YScO3 [R-3], holes by HSE06 + spin-orbit coupling -> Seebeck coefficient at 600 K (doping 1e+18 per cm³) 870 μV/K, Seebeck coefficient at 600 K (doping 1e+19 per cm³) 672 μV/K, Seebeck coefficient at 600 K (doping 1e+20 per cm³) 473 μV/K, Seebeck coefficient at 600 K (doping 1e+21 per cm³) 275 μV/K
BiScTeO6 [P-31c] by r²SCAN -> isochoric specific heat at 298 K 0.359 J/(g K)
SbSBr [Pnma] by r2SCAN+rVV10 -> spontaneous polarisation 0.0 μC/cm²; vs expt.: SbSBr (phase not stated): spontaneous polarisation = 7.5 μC/cm² (approximate, ferroelectric phase)
PrFeGe3 [I4mm] by r²SCAN -> percent change of axes for 1 percent of volume (a) 0.35, percent change of axes for 1 percent of volume (c) 0.29
SrCa5O6 [C2/m], electron carriers by HSE06 + spin-orbit coupling -> Seebeck coefficient at 600 K (doping 1e+18 per cm³) -614 μV/K, Seebeck coefficient at 600 K (doping 1e+19 per cm³) -416 μV/K, Seebeck coefficient at 600 K (doping 1e+20 per cm³) -225 μV/K, Seebeck coefficient at 600 K (doping 1e+21 per cm³) -73 μV/K
ZnInAlTe2Se2 [P1] by r2SCAN+rVV10 and r2SCAN (remark: signs depend on the cell's orientation) -> piezoelectric stress coefficient (e21) 0.01 C/m², piezoelectric stress coefficient (e22) 0.03 C/m², piezoelectric stress coefficient (e23) 0.02 C/m², piezoelectric stress coefficient (e24) -0.02 C/m², piezoelectric stress coefficient (e25) -0.12 C/m², piezoelectric stress coefficient (e26) 0.02 C/m²
BaAl2P2 [P21/c] by HSE06 + spin-orbit coupling -> undoped conductivity over relaxation time (900 K) 0.00076 ×10¹⁸ per Ω m s
Mg2SnF6 [P-31m], at 300 K by r²SCAN -> cubic forces at classical thermal displacements percent of harmonic 21, four phonon percent of heat carrying phonons scattering 15, tunnelling percent of conductivity 26
ScNi4Sn [F-43m] by PBEsol + spin-orbit coupling -> superconducting temperature at other mu star (0.10) 0.47 K, superconducting temperature at other mu star (0.16) 0.00 K
Cs2UO2Se2 [C2/m], temp. 600 K by r2SCAN+rVV10 -> median speed (heat carriers along the worst direction) 1.0 km/s, median lifetime (heat carriers along the worst direction) 6.3 ps
Hg-1223 (Ba2Ca2Cu3HgO8), temp. 300 K by r²SCAN -> frequency below which heat is carried (50%) 114 cm-1, frequency below which heat is carried (90%) 316 cm-1
AcOCl [P4/nmm], temp. 600 K by r²SCAN -> frequency below which heat is carried in 100 nm grains (50%) 75 cm-1, frequency below which heat is carried in 100 nm grains (90%) 351 cm-1